At the PBEsol on HSE06 geometries level, a Tc substitutional on Si (Tc_Si) in 4H-SiC (4H polytype, charge +1, spin 1, on the quasi-cubic site of Si, about C3v symmetry, nucleus: Tc with 4 C at 1.97 to 1.99 Å, part of the defect and with the most spin) shows a Voronoi spin population of the atom of 1.352 electrons. At the DD-PBE0 on HSE06 geometries level, F on O's site next to Zr on Hf's site in HfO2 in Pca21 (charge 0, spin 1/2, on the O site with 3 Hf at a mean 2.10 Å, about C1 symmetry, nucleus: Hf with 7 O at 2.06 to 2.25 Å, 3.22 Å from the atom with the most spin) (remark: the electron may be partly the host's own) shows a Voronoi spin population of the atom of 0.095 electrons. At the DD-PBE0 on HSE06 geometries level, the Ta–Sc complex (Ta_Hf–Sc_Hf) in ordered Hf0.5Zr0.5O2 in Pc, No. 7 (polar orthorhombic phase, Hf and Zr in alternate (001) planes, charge -1, spin 1/2, about C1 symmetry, nucleus: Hf with 7 O at 2.04 to 2.27 Å, 3.79 Å from the atom with the most spin) shows a Voronoi spin population of the atom of 0.005 electrons. At the r2SCAN on HSE06 geometries level, the N–F complex (N_O–F_O) in monoclinic ZrO2 (charge +1, spin 1/2, on the O site with 3 Zr at a mean 2.09 Å and the O site with 3 Zr at a mean 2.09 Å, about C1 symmetry, nucleus: O with 3 Zr at 2.04 to 2.18 Å, 2.73 Å from the atom with the most spin) (remark: this charge is never the stable one) shows a Voronoi spin population of the atom of 0.042 electrons. At the r2SCAN on HSE06 geometries level, Y on Al's site next to a vacancy of Al in wurtzite AlN in P63mc (charge -1, spin 1, about Cs symmetry, nucleus: Y with 5 N at 2.10 to 2.59 Å, part of the defect, 4.19 Å from the atom with the most spin) shows a Voronoi spin population of the atom of 0.007 electrons. According to DD-PBE0 on HSE06 geometries, Si on Y's site next to a vacancy of O in cubic Y2O3 in Ia-3 (charge 0, spin 1/2, on the Y site with 6 O at a mean 2.28 Å, about C1 symmetry, nucleus: Y with 5 O at 2.21 to 2.32 Å, 3.22 Å from the atom with the most spin) (remark: this charge is never the stable one) has a Voronoi spin population of the atom of 0.070 electrons. At the HSE06 level, a Cr substitutional on Sn (Cr_Sn) in cassiterite (SnO2) (charge 0, spin 1, about D2h symmetry, nucleus: Cr with 6 O at 1.93 to 1.96 Å, part of the defect and with the most spin) shows a Voronoi spin population of the atom of 2.049 electrons, a s contribution to the site's PAW-sphere spin magnetisation of 0.020 electrons, an integrated p spin density inside the atomic PAW sphere of 0.023 electrons and an integrated d spin density inside the atomic PAW sphere of 2.026 electrons. According to DD-PBE0 on HSE06 geometries, the F–Al complex (F_O–Al_La) in A-La2O3 (charge 0, spin 1/2, on the O site with 6 La at a mean 2.73 Å, about C1 symmetry, nucleus: La with 6 O at 2.34 to 2.94 Å and 1 F at 2.72 Å, with the most spin) (remark: the cell is far too small for this state) has a Voronoi spin population of the atom of 0.135 electrons. At the DD-PBE0 on HSE06 geometries level, an Os substitutional on Al (Os_Al) in α-Al2O3 (charge 0, spin 1/2, about C3 symmetry, nucleus: Os with 6 O at 2.02 to 2.04 Å, part of the defect and with the most spin) shows a Voronoi spin population of the atom of 0.795 electrons. At the PBEsol on HSE06 geometries level, Bi on Si's site in diamond cubic Si in Fd-3m (charge 0, spin 1/2, about Td symmetry, nucleus: Si with 4 Si at 2.36 Å, 4.48 Å from the atom with the most spin, mean of 6 alike) (remark: the cell is far too small for this state) shows a Voronoi spin population of the atom of 0.003 electrons. According to PBEsol on HSE06 geometries, the Na–S complex (Na_i–S_O) in alpha-quartz SiO2 (charge 0, spin 1/2, about C1 symmetry, nucleus: Si with 3 O at 1.69 to 1.73 Å and 1 S at 2.24 Å, with the most spin) has a Voronoi spin population of the atom of 0.568 electrons. According to DD-PBE0 on HSE06 geometries, an Os substitutional on Ti (Os_Ti) in antiferrodistortive SrTiO3 (charge +1, spin 3/2, about C1 symmetry, nucleus: Os with 6 O at 1.93 to 1.96 Å, part of the defect and with the most spin) (remark: some of the distortion may be the host's own) has a Voronoi spin population of the atom of 1.875 electrons. At the r2SCAN on HSE06 geometries level, Hf on Ga's site in zinc-blende GaP in F-43m (charge 0, spin 1/2, about D2 symmetry, nucleus: P with 4 Ga at 2.35 to 2.36 Å, 5.97 Å from the atom with the most spin, mean of 4 alike) shows a Voronoi spin population of the atom of 0.002 electrons.